Computed values

| formula | case | theory | remark | result |
|---|---|---|---|---|
| surface reaction Al(CH<sub>3</sub>)<sub>3</sub>(ads) + Ti(CH<sub>3</sub>)Cl<sub>3</sub>(ads) → Al(CH<sub>3</sub>)<sub>3</sub>Cl(ads) + Ti(CH<sub>3</sub>)Cl<sub>2</sub>(ads) on Al-terminated Al<sub>3</sub>Ti(110) | - | RPBE//rev-vdW-DF2 | the program warned about an electronic state; only an estimate, as no saddle converged; further bonds break past the saddle | E<sub>TS</sub> − E<sub>IS</sub>, with the reactants adsorbed separately as the initial state 1.39 eV |
| Co(tmeda)Cl<sub>2</sub>* + SiH<sub>3</sub>* → Co(tmeda)Cl* + SiH<sub>3</sub>Cl* on the Co/Si-terminated CoSi<sub>2</sub>(110) surface | tmeda: tetramethylethylenediamine | optB88-vdW//rev-vdW-DF2 | the same calculation in rev-vdW-DF2 missed its lab check; only an estimate, as no saddle converged; further bonds break past the saddle | E<sub>TS</sub> − E<sub>IS</sub>, with the reactants adsorbed separately as the initial state 0.63 eV |
| RhCl(PF3)2* + BH2* → Rh(PF3)2* + BH2Cl* on Rh(100) | - | rev-vdW-DF2 | this method missed its lab check; a bond is so stretched that an adsorbate may be little more than its pieces; only an estimate, as no saddle converged; further bonds break past the saddle; the top lies below the separated reactants or products | E<sub>TS</sub> − E<sub>IS</sub>, with the reactants adsorbed separately as the initial state 0.70 eV |
| surface reaction Al(CH<sub>3</sub>)<sub>2</sub>BrCl* + ZrBr<sub>3</sub>* → Zr(CH<sub>3</sub>)Br<sub>3</sub>* + Al(CH<sub>3</sub>)BrCl* on an Al-terminated (110) slab of D0_23 ZrAl<sub>3</sub> | - | RPBE//rev-vdW-DF2 | further bonds break past the saddle | E<sub>TS</sub> − E<sub>IS</sub>, with the reactants adsorbed separately as the initial state 1.83 eV |
| the reaction Ir(MeCp)(cod)* + O* → Ir(cyclo[C(CH2)CHCHCHCH])(cod)* + OH* on Ir(211) precovered with 7.7 O per nm² | 1.82 nm² cell, cod: 1,5-cyclooctadiene | r2SCAN+rVV10//rev-vdW-DF2 | the same calculation in rev-vdW-DF2 missed its lab check on clean surfaces' barriers; an adsorbed state may be short-lived | E<sub>TS</sub> − E<sub>IS</sub>, with the reactants adsorbed separately as the initial state 1.25 eV |
| reaction NH<sub>2</sub>* + O* → NH* + OH* on Al-terminated NiAl(100) | - | rev-vdW-DF2 | this method missed its lab check | E<sub>TS</sub> − E<sub>IS</sub>, with the reactants adsorbed separately as the initial state 1.32 eV |
| the reaction Al(N(CH3)2)3* + CuCl* → Al(N(CH3)2)3Cl* + Cu* on Al/Cu-terminated η2-CuAl(001) (axes b < c < a) | - | rev-vdW-DF2 | this method missed its lab check | E<sub>TS</sub> − E<sub>IS</sub>, with the reactants adsorbed separately as the initial state 1.03 eV |
| reaction Ni(CH<sub>2</sub>CHCH<sub>2</sub>)<sub>2</sub>* + H* → Ni(CH<sub>2</sub>CHCH<sub>2</sub>)* + CH<sub>3</sub>CHCH<sub>2</sub>* on Ni/Si-terminated NiSi(010) (axes b < a < c) | - | r2SCAN+rVV10//rev-vdW-DF2 | the same calculation in rev-vdW-DF2 missed its lab check; a much lower path may exist; only an estimate, as no saddle converged | E<sub>TS</sub> − E<sub>IS</sub>, with the reactants adsorbed separately as the initial state 2.29 eV |
| the reaction Zn(C2H5)2* + WOF4* → Zn(C2H5)2F* + WOF3* on W(110) | - | rev-vdW-DF2 | this method missed its lab check; only an estimate, as no saddle converged; further bonds break past the saddle | E<sub>TS</sub> − E<sub>IS</sub>, with the reactants adsorbed separately as the initial state 2.24 eV |
| reaction Ru(CH3)Cp(CO)2* + O* → Ru(CH3)Cp(CO)* + CO2* on Ru(0001) precovered with 10.1 O per nm² | 1.59 nm² cell | rev-vdW-DF2 | this method missed its lab check on clean surfaces' barriers; the barrier may be too high, as the path starts above the reactants' lowest state; the barrier may be too low, as DFT didn't follow the whole path; DFT didn't follow the whole path | E<sub>TS</sub> − E<sub>IS</sub>, with the reactants adsorbed separately as the initial state 1.76 eV |
| the reaction NH* + O* → OH* + N* on Hf/N-terminated HfN(100) | - | r2SCAN+rVV10//rev-vdW-DF2 | the same calculation in rev-vdW-DF2 missed its lab check | E<sub>TS</sub> − E<sub>IS</sub>, with the reactants adsorbed separately as the initial state 0.97 eV |
| reaction NiCl2* + H* → NiCl* + HCl* on Ni-terminated δ-Ni2Si(100) (axes b < a < c) precovered with 11.5 H per nm² | 1.05 nm² cell | RPBE//rev-vdW-DF2 | the layer rearranges into a higher form than its reference, and a lower one may exist; the path's real top is probably higher; only an estimate, as no saddle converged | E<sub>TS</sub> − E<sub>IS</sub>, with the reactants adsorbed separately as the initial state 0.54 eV; change in transition-state energy from the clean surface, with both energies relative to the gas 1.25 eV |